r²SCAN run on Sr2NiWO6 [I4/m] finished: calculated density = 6.99 g/cm^3, energy relative to competing phases = -35 meV atom⁻¹ [observed: Sr2NiWO6 (tetragonal double perovskite, I4/m): density = 6.97 g/cm³ (powder, nanostructure, 292 K, X-ray density, nanocrystalline, 49 nm crystallites, XRD Rietveld refinement)]
r2SCAN+rVV10 run on Ca₂Bi intermetallic [I4/mmm] finished: calculated density = 4.91 g/cm^3, energy relative to competing phases = -6 meV atom⁻¹, crystal binding energy relative to isolated atoms = 3.26 eV atom⁻¹
r²SCAN run on Sc₆As₂S [P6̄2m] finished: calculated density = 4.35 g/cm^3, energy relative to competing phases = 88 meV atom⁻¹, crystal binding energy relative to isolated atoms = 4.77 eV atom⁻¹, total density of states (TDOS) at E_F = 0.96 per eV per atom
r²SCAN run on HgWO4 [C2/c] finished: calculated density = 9.07 g/cm^3, energy relative to competing phases = -29 meV atom⁻¹, crystal binding energy relative to isolated atoms = 5.00 eV atom⁻¹ [observed: density = 9.212 g/cm³ (monoclinic)]
r2SCAN+rVV10 run on FeTe [Cmme] finished: calculated density = 6.06 g/cm^3, energy relative to competing phases = -26 meV atom⁻¹, crystal binding energy relative to isolated atoms = 3.82 eV atom⁻¹ [observed: FeTe (P4/nmm): cohesive energy = 650 kJ/mol (heats of formation); FeTe (tetragonal, P4/nmm): density = 6.8 g/cm³ (298 K)]
r²SCAN run on V₈NH₂ [C2/m] finished: calculated density = 6.04 g/cm^3, energy relative to competing phases = 28 meV atom⁻¹, crystal binding energy relative to isolated atoms = 4.64 eV atom⁻¹, total density of states (TDOS) at E_F = 0.61 per eV per atom
r²SCAN run on RbCuSn₃ intermetallic [I4mm] finished: calculated density = 6.20 g/cm^3, energy relative to competing phases = 65 meV atom⁻¹, crystal binding energy relative to isolated atoms = 2.97 eV atom⁻¹, total density of states (TDOS) at E_F = 0.38 per eV per atom
r²SCAN run on titanium tin oxide Ti₂SnO₆ [Pnnm] finished: calculated density = 5.22 g/cm^3, energy relative to competing phases = 27 meV atom⁻¹, crystal binding energy relative to isolated atoms = 6.11 eV atom⁻¹